Computed values

We ran HISS on Pd on Mg's site in MgO [Fm-3m] (net spin 2 μB at charge 0 and 1 μB at charge -1) (remark: such values missed their lab check) and found that its emission FWHM at 0 K for electron capture in charge state 0 is 0.74 eV and its photoluminescence linewidth at 0 K for recombination of a valence-band hole with the defect in charge state -1 is 0.72 eV.
We ran DD-r²SCAN on the B(Si)-Ge(Si) associate in α-quartz SiO2 (total spin moment of 1 μB in the -2 charge state and 0 μB in the -3 charge state, with a metastable structure in the -2 charge state) (remark: it has rearranged away from the named sites; one charge is never the lowest (negative U); the pair isn't bound at some charges; an unsure charge correction; such values missed their lab check) and found that its emission FWHM at 0 K for electron capture in charge state -2 is 0.71 eV and its photoluminescence linewidth at 0 K for recombination of a valence-band hole with the defect in charge state -3 is 0.66 eV.
When the point defect Cu(Zr) in monoclinic ZrO2 [#14] (net magnetization 2 μB (q = +1), 1 μB (q = 0)) is calculated with HISS (remark: the same atoms are lower as another defect; such values missed their lab check), the emission FWHM at 0 K for electron capture in charge state +1 is 0.51 eV.
We ran DD-r²SCAN on the Au(Si)-O(i) associate in diamond cubic Si [#227] (net magnetization 1 μB (q = 0), 0 μB (q = -1)) (remark: such values missed their lab check) and found that its emission FWHM at 0 K for electron capture in charge state 0 is 0.11 eV and its photoluminescence linewidth at 0 K for recombination of a valence-band hole with the defect in charge state -1 is 0.11 eV.
When the Ge(Si)-P(Si) associate in β-Si3N4 (net magnetization 1 μB (q = -2), 0 μB (q = -3)) is calculated with DD-r²SCAN (remark: it has rearranged away from the named sites; one charge is never the lowest (negative U); the pair isn't bound at some charges; such values missed their lab check), the photoluminescence linewidth at 0 K for recombination of a valence-band hole with the defect in charge state -3 is 0.66 eV.
We ran HSE06 on the point defect Sb(Cd) in sphalerite-type CdTe (net magnetization 1 μB (q = +2), 0 μB (q = +1)) (remark: such values missed their lab check) and found that its emission FWHM at 0 K for electron capture in charge state +2 is 0.14 eV.
We ran r2SCAN on the point defect Pt(C) in diamond (C) (net magnetization 0 μB (q = +2), 1 μB (q = +1)) (remark: such values missed their lab check) and found that its photoluminescence linewidth at 0 K for recombination of a valence-band hole with the defect in charge state +1 is 0.21 eV.
When Ag on Ti's site in tetragonal SrTiO3 [I4/mcm] (net spin 1 μB at charge -2 and 0 μB at charge -3) is calculated with r2SCAN (remark: depends on the cell's size; may include a distortion of the host itself; such values missed their lab check), the photoluminescence linewidth at 0 K for recombination of a valence-band hole with the defect in charge state -3 is 0.43 eV.